At the DFT (r2SCAN) level, CoRh$_2$IrS$_6$ (R$\bar{3}$, No. 148) shows an average volume per atom of 17 Å^3/atom. At the DFT (r2SCAN) level, Lu$_2$NiPd (R$\bar{3}$m, No. 166) shows a heat of formation of -0.7 eV per atom. According to PBEsol, Reuss's bound at 300 K, Mg2Rh4PdB2As (P4/mbm) has a B$_R$ (300 K, PBEsol) of 174.9 GPa. According to DFT (r2SCAN), Na$_7$(HPO$_4$)$_2$(PO$_4$) (Pmn2$_1$, No. 31) has a static dielectric constant κ of 6. At the DFT (r2SCAN) level, Na$_3$Sb(AsF$_6$)$_2$F$_6$ (P$\bar{3}$, No. 147) (remark: without LO-TO splitting) shows a top zone-centre optical mode of 742 cm^-1. According to DFT (r2SCAN), Ba$_3$Al$_2$N$_4$ (Pnna, No. 52) has an electronic dielectric constant of 5.96, a lowest Γ-point optical vibrational wavenumber of 27 cm^-1, a maximum zone-center phonon frequency with LO-TO splitting of 716 cm^-1 and an average polar-mode frequency ⟨ω⟩ of 48 cm^-1. At the DFT (r2SCAN) level, LiTlSe (P4/nmm, No. 129) shows an electron band mass of 0.31 m_e. At the DFT (PBE) level, LaIrI (P$\bar{3}$m1, No. 164) shows a density ρ of 7.25 g/cc, an E$_{hull}$ (compound itself excluded from the hull) of -43 meV per atom, a cohesive energy of 5.44 eV per atom and a D(E$_F$) of 0.25 per eV per atom.